DFT results

We ran PET-OMAD-S (machine-learned potential) on SnSi7C8 [P3m1] (-1.6% biaxial strain in the (0001) plane) and found that its energy relative to the unstrained cell is 9.319 meV/atom and its mean in-plane stress, positive in tension is -8.845 GPa.
When high-temperature clinoenstatite (MgSiO₃) (biaxially strained by +3% in the (001) plane, cell otherwise fixed) is calculated with r2SCAN (remark: doubtful), the energy relative to the unstrained cell is 13.60 meV/atom.
When TiCo₂Ta [P4/mmm] ([001], [110] shear strain component = +3.6%) is calculated with SevenNet-0 (machine-learned potential) (remark: doubtful: it relaxed to a cell whose proportions differ from the given one's by over 8%), the energy relative to the unstrained cell is 2.320 meV/atom and the shear stress is 1.479 GPa.
We ran PET-OMat-S (machine-learned potential) on Cu₆In₃Al₂GaO₁₂ [P-31m] (+1% equibiaxial strain in (0001)) and found that its energy relative to the unstrained cell is 1.575 meV/atom and its mean in-plane stress, positive in tension is 2.013 GPa.
When alpha-cristobalite GaPO₄ (+0.8% uniaxial deformation along [010]) is calculated with SevenNet-0 (machine-learned potential), the energy relative to the unstrained cell is 0.104 meV/atom and the uniaxial stress, positive in tension is 0.273 GPa.
We ran LDA on Sn₂Ge₂SeSTe₂ [Pm] (+3% equibiaxial strain in (001)) (remark: doubtful) and found that its energy relative to the unstrained cell is 7.783 meV/atom.
When CdZn7Te8 [R3m] (+2% biaxial strain in the (0001) plane, other dimensions held) is calculated with PET-OMAD-S (machine-learned potential), the energy relative to the unstrained cell is 7.656 meV/atom and the mean in-plane stress, positive in tension is 2.036 GPa.
When an ultrathin sheet of GaTe (both in-plane lattice constants changed by +6%) is calculated with WC, the energy relative to the unstrained cell is 51.71 meV/atom and the mean in-plane stress, positive in tension is 3.397 N/m.
We ran SevenNet-0+D3(BJ) (machine-learned potential) on GaAlAs₂ [P3m1] (-1% equibiaxial strain in (0001)) and found that its energy relative to the unstrained cell is 1.909 meV/atom and its mean in-plane stress, positive in tension is -1.350 GPa.
When orthorhombic PtSi (biaxially strained by -3.6% in the (001) plane, cell otherwise fixed) is calculated with SevenNet-l3i5 (machine-learned potential), the energy relative to the unstrained cell is 47.53 meV/atom and the mean in-plane stress, positive in tension is -15.31 GPa.
When Sr2RuNbO6 [I4/m] (+1.5% biaxial strain in the (001) plane, other dimensions held) is calculated with MACE-MPA-0 (machine-learned potential), the energy relative to the unstrained cell is 5.934 meV/atom and the mean in-plane stress, positive in tension is 4.648 GPa.
When C14 ZrMn2 [P63/mmc] (-0.75% uniaxial strain along [11-20]) is calculated with PET-OMat-S (machine-learned potential), the energy relative to the unstrained cell is 0.163 meV/atom and the uniaxial stress, positive in tension is -0.511 GPa.
We ran EAM (force field) on PdAu [R-3m] (+2.4% equibiaxial strain in (10-10)) and found that its energy relative to the unstrained cell is 9.171 meV/atom and its mean in-plane stress, positive in tension is 3.744 GPa.
When GaInAsSb [R3m] (+4.5% uniaxial deformation along [0001]) is calculated with LDA, the energy relative to the unstrained cell is 16.59 meV/atom and the uniaxial stress, positive in tension is 4.300 GPa.
When Fe₅Co₆Pt₂Ni [P4mm] (-1.5% uniaxial deformation along [110]) is calculated with EAM (force field), the energy relative to the unstrained cell is 1.639 meV/atom and the uniaxial stress, positive in tension is -3.025 GPa.
We ran SevenNet-l3i5 (machine-learned potential) on Cu₂InGaSe₄ [I-42m] (+1.5% uniaxial deformation along [001]) and found that its energy relative to the unstrained cell is 0.612 meV/atom and its uniaxial stress, positive in tension is 0.565 GPa.
When a sheet of SnGeSe2 (+4% biaxial strain in its plane) is calculated with PET-OMAD-S (machine-learned potential), the energy relative to the unstrained cell is 21.68 meV/atom and the mean in-plane stress, positive in tension is 1.757 N/m.
We ran PET-OMAD-S (machine-learned potential) on delafossite CuTaN₂ (biaxially strained by +1.6% in the (10-10) plane, cell otherwise fixed) and found that its energy relative to the unstrained cell is 10.28 meV/atom and its mean in-plane stress, positive in tension is 8.091 GPa.
We ran CHGNet 0.3.0 (machine-learned potential) on Ba₂CoCuO₆ [P-3m1] (-4.5% uniaxial deformation along [0001]) and found that its energy relative to the unstrained cell is 9.339 meV/atom and its uniaxial stress, positive in tension is -4.977 GPa.
When Y₆ScGaN₈ [C2/m] (+1.5% uniaxial deformation along [010]) is calculated with PET-OMat-S+D3(BJ) (machine-learned potential), the energy relative to the unstrained cell is 2.466 meV/atom and the uniaxial stress, positive in tension is 3.840 GPa.
We ran PBEsol on Ti₃C₂Ge MAX phase (biaxially strained by +1.6% in the (0001) plane, cell otherwise fixed) and found that its energy relative to the unstrained cell is 7.351 meV/atom and its mean in-plane stress, positive in tension is 7.150 GPa.
When Ti₂Ni₂GeSi₃ [Pm] (+1% equibiaxial strain in (001)) is calculated with PET-OMat-S (machine-learned potential), the energy relative to the unstrained cell is 1.559 meV/atom and the mean in-plane stress, positive in tension is 1.731 GPa.
We ran LDA on In₂GaAlO₆ [P-6m2] (biaxially strained by +2% in the (11-20) plane, cell otherwise fixed) and found that its energy relative to the unstrained cell is 12.01 meV/atom and its mean in-plane stress, positive in tension is 8.298 GPa.
When InGaPSb [P3m1] (+1% biaxial strain in the (0001) plane, other dimensions held) is calculated with PET-OMat-S (machine-learned potential), the energy relative to the unstrained cell is 2.103 meV/atom and the mean in-plane stress, positive in tension is 1.181 GPa.